DFT results

Compound  Case  Method  Order of the additional niobium-hydrogen bond between the two reacting species from Mayer analysis  Hirshfeld charge of the first reactant fragment [e]
intermediate of the gas-phase ligand exchange NbH3Cp2 + Al(CH3)3 → NbH3(CH3)Cp + Al(CH3)2Cp  singlet state, after bond formation but before bond cleavage  ωB97X-D3(BJ)  0.12  0.08